r2SCAN + T-matrix and Boltzmann transport run on 4H-SiC, nickel interstitial, 4H phase, neutral defects at a density of 1×10^20 cm^-3 (remark: this method missed its lab check) finished: lattice thermal conductivity at 300 K (perpendicular to c) = 205 W/(m K), lattice thermal conductivity at 300 K (along c) = 175 W/(m K)